wurtzite GaN (P63mc), Li on Ga's site next to O on N's site, in its lowest form at each charge | DD-r2SCAN (remark: not checked against measurements) | (−/0) thermodynamic transition level above the valence band edge: 1.00 eV | pressure coefficient of the (0/-1) charge transition level with respect to the valence band edge: -9 meV/GPa | pressure coefficient of E_C − ε(0/-1): 46 meV/GPa
short-circuited SrRuO3/BaTiO3/SrRuO3 (001) capacitor with a tetragonal P4mm film and RuO2-terminated electrodes, 9 cation planes thick, ending in BaO, cubic perovskite SrRuO3 strained to fit the film, abrupt single-domain model, polarity named as it started | TASK on r2SCAN+rVV10 geometries (remark: not checked against measurements; the film is so thin that its interfaces distort its middle; the film lost most of its polarization as it relaxed) | out-of-plane electric field in the film (negative when opposite to the polarization): -0.4 MV/cm
a-InGaZnO4, O atom (bonded to 1 In, 1 Ga and 1 Zn at 1.81 to 2.08 Å), sample 6, generated by quenching, no defect introduced | r2SCAN (remark: such values missed their lab check; a learned potential made the glass) | ¹⁷O quadrupolar coupling constant C_Q: -3.15 MHz | η (EFG): 0.82
amorphous InGaZnO_x (In/Ga/Zn molar ratio 3/1/2), O atom (neighbours Zn at 1.97 Å (which has 4 O), In at 2.10 Å (6 O), In at 2.25 Å (6 O), In at 2.60 Å (6 O)), undefected host, quenched structure no. 3, broadening width 1 eV, energies corrected to reproduce the experimental peak in ZnO | LAK with a full core hole on r2SCAN geometries (remark: such values missed their lab check; a learned potential made the glass) | photon energy at which the O K-edge absorption cross section first reaches 0.25 Mb: 531.11 eV | spectral centroid E_c of the oxygen K-edge absorption in the range 528 to 548 eV: 538.14 eV | O K-edge XAS peak position (1st of 2 peaks): 533.1 eV | O K-edge NEXAFS peak energy (2nd peak out of 2): 537.5 eV